crystal	space group	system	method	remark	result
diamond-cubic Ge	Fd-3m	P on Ge's site next to a vacancy of Ge, at the measured lattice, charge 0, spin 1/2, about Cs symmetry, nucleus: Ge with 4 Ge at 2.44 to 2.49 Å, 5.86 Å from the atom with the most spin, mean of 2 alike	r2SCAN on HSE06 geometries	probably depends on the cell's size; sensitive to the k-mesh	net unpaired spin inside the atomic Voronoi polyhedron 0.036 electrons
transition state of the gas-phase reaction Ru(tmm)(CO)2 + HOSiH2OSiH2OH → RuH(OSiH2OSiH2OH)(tmm)(CO)2	-	triplet path; second reactant: a molecular model of a pair of neighbouring silanols; surface modeled: silica; tmm: trimethylenemethane	ωB97X-D3(BJ)	-	magnitude of the imaginary vibrational frequency 1032 cm^-1; internuclear distance R(Ru–O) of the additional bond between the two reactant fragments 2.22 Å; Mayer bond order of the extra ruthenium–oxygen bond connecting the two reactant fragments 0.24; sum of Hirshfeld charges on the atoms of the first reactant 0.17 e; total spin population on the atoms of the first reactant 1.53